Calculated properties

- reaction Ti(C6H6)2* → Ti(cyclo[CCHCHCHCHCH])(C6H6)* + H* on Si-terminated C54-TiSi2(111) precovered with 1.7 C6H6 per nm², periodic surface cell of 1.82 square nanometres: rev-vdW-DF2 (remark: this method missed its lab check on clean surfaces' barriers; the barrier may be too low, as DFT didn't follow the whole path; any barrier to entering the layer is left out) energy of the transition state relative to the gas-phase reactant -0.64 eV
- elementary step RuCl2(CO)3* → RuCl(CO)3* + Cl* on Al-covered Ru(0001) with 13.8 preadsorbed Al atoms per nm², periodic surface cell of 1.02 square nanometres: r2SCAN+rVV10//rev-vdW-DF2 (remark: the same calculation in rev-vdW-DF2 missed its lab check on clean surfaces' barriers) energy of the transition state relative to the gas-phase reactant -3.78 eV, energy of the transition state less that on the clean surface, both relative to the gas 1.57 eV
- elementary step BH3* → BH2* + H* on Cl-covered Ir(111) with 7.8 preadsorbed Cl atoms per nm², periodic surface cell of 1.03 square nanometres: optB88-vdW//rev-vdW-DF2 (remark: the same calculation in rev-vdW-DF2 missed its lab check on clean surfaces' barriers; the search may have missed a lower arrangement of the layer; any barrier to entering the layer is left out; the saddle is mainly another motion than the bond's breaking; further bonds break past the saddle) energy of the transition state relative to the gas-phase reactant -1.53 eV
- reaction Rh(cod)(Cp)* → Rh(cod)* + (Cp)* on Rh(211) precovered with 7.3 CO per nm², 1.78 nm² cell, cod: 1,5-cyclooctadiene: optB88-vdW//rev-vdW-DF2 (remark: the same calculation in rev-vdW-DF2 missed its lab check on clean surfaces' barriers) energy of the transition state relative to the gas-phase reactant -1.81 eV, energy of the transition state less that on the clean surface, both relative to the gas 1.07 eV
- reaction SiHCl3* → SiCl3* + H* on Si-terminated CoSi2(111) precovered with 6.3 CH2CHCH2 per nm², periodic surface cell of 1.12 square nanometres: r2SCAN+rVV10//rev-vdW-DF2 (remark: the same calculation in rev-vdW-DF2 missed its lab check on clean surfaces' barriers; the barrier may be too high, as the path starts above the reactants' lowest state; the surface itself rearranges; the layer rearranges into a higher form than its reference, and a lower one may exist; the search may have missed a lower arrangement of the layer; the barrier may be too low, as DFT didn't follow the whole path) energy of the transition state relative to the gas-phase reactant 1.89 eV
- reaction AlH3(N(CH3)3)* → AlH2(N(CH3)3)* + H* on Al-terminated Al3Ti(110) precovered with 3.6 N(CH3)2 per nm², periodic surface cell of 1.4 square nanometres: RPBE//rev-vdW-DF2 (remark: the layer rearranges into a higher form than its reference, and a lower one may exist; any barrier to entering the layer is left out) energy of the transition state relative to the gas-phase reactant 1.18 eV
- reaction Ni(CH2CHCH2)(Cp)* → Ni(CH2CHCH)(Cp)* + H* on Ni-terminated δ-Ni2Si(100) (axes b < a < c) precovered with 1.9 CH2CHCH2 per nm², periodic surface cell of 1.05 square nanometres: RPBE//rev-vdW-DF2 (remark: the layer rearranges into a higher form than its reference, and a lower one may exist) energy of the transition state relative to the gas-phase reactant 1.19 eV
- reaction Ru(EtCp)2* → Ru(cyclo[C(CHCH3)CHCHCHCH])(EtCp)* + H* on Al-terminated RuAl(100) precovered with 13.6 H per nm², periodic surface cell of 1.61 square nanometres: rev-vdW-DF2 (remark: this method missed its lab check on clean surfaces' barriers; any barrier to entering the layer is left out) energy of the transition state relative to the gas-phase reactant -0.47 eV
- dissociation of adsorbed CH3OH into adsorbed CH3O and H on CO-precovered Mo(321) (9.0 CO per nm²), periodic surface cell of 1.11 square nanometres: RPBE//rev-vdW-DF2 (remark: the layer has a lower arrangement that the search missed; the layer rearranges into a higher form than its reference, and a lower one may exist; the search may have missed a lower arrangement of the layer; any barrier to entering the layer is left out) energy of the transition state relative to the gas-phase reactant 0.55 eV
- reaction Cu(P(CH3)3)(acac)* → Cu(P(CH3)3)* + acac* on Al-terminated θ-CuAl2(001) precovered with 1.6 acac per nm², 1.83 nm² cell, acac: acetylacetonate: rev-vdW-DF2 (remark: this method missed its lab check on clean surfaces' barriers; the layer rearranges into a higher form than its reference, and a lower one may exist; any barrier to entering the layer is left out; only an estimate, as no saddle converged) energy of the transition state relative to the gas-phase reactant -3.50 eV
- reaction Mo((CH3)3CN)2(N(CH3)2)2* → Mo((CH3)3CN)(N(CH3)2)2* + (CH3)3CN* on Si-terminated tetragonal MoSi2(112) precovered with 19.4 Mo per nm², periodic surface cell of 1.65 square nanometres: RPBE//rev-vdW-DF2 (remark: only an estimate, as no saddle converged) energy of the transition state relative to the gas-phase reactant -1.57 eV
- the reaction Ti(CH3)Cl3* → Ti(CH2)Cl3* + H* on Al-terminated γ-TiAl(110) precovered with 17.5 Al per nm², 1.37 nm² cell: RPBE//rev-vdW-DF2 (remark: DFT didn't follow the whole path) energy of the transition state relative to the gas-phase reactant 1.09 eV, energy of the transition state less that on the clean surface, both relative to the gas 0.76 eV
- elementary step Si3H8* → SiH3SiH2* + SiH3* over the Si termination of NbSi2(10-12) in the presence of preadsorbed niobium (16.9 atoms/nm²), periodic surface cell of 1.53 square nanometres: rev-vdW-DF2 (remark: this method missed its lab check on clean surfaces' barriers; the surface itself rearranges; the layer rearranges into a lower form than its reference; the layer is metastable; only an estimate, as no saddle converged; a reactant or product has no intact minimum) energy of the transition state relative to the gas-phase reactant -2.44 eV
- reaction IrCl3* → IrCl2* + Cl* on Si-terminated IrSi(011) (axes b < a < c) precovered with 3.8 N(CH3)2 per nm², periodic surface cell of 1.57 square nanometres: RPBE//rev-vdW-DF2 (remark: the saddle has no imaginary mode on a rigid slab; the layer rearranges into a higher form than its reference, and a lower one may exist; an earlier saddle may be higher) energy of the transition state relative to the gas-phase reactant -1.89 eV
- reaction NiCp(NO)* → Ni(cyclo[CCHCHCHCH])(NO)* + H* on Si-terminated NiSi2(111) precovered with 7.8 Cl per nm², periodic surface cell of 1.15 square nanometres: rev-vdW-DF2 (remark: this method missed its lab check on clean surfaces' barriers; the surface itself rearranges; the layer rearranges into a higher form than its reference, and a lower one may exist; any barrier to entering the layer is left out) energy of the transition state relative to the gas-phase reactant 1.96 eV
- adsorbed Si2Cl6 → adsorbed SiCl2SiCl3 + adsorbed Cl on Co/Si-terminated CoSi(100) bearing 2.6 acac ligands per nm², 1.56 nm² cell, acac: acetylacetonate: RPBE//rev-vdW-DF2 (remark: getting through the layer probably has a higher barrier) energy of the transition state relative to the gas-phase reactant 2.43 eV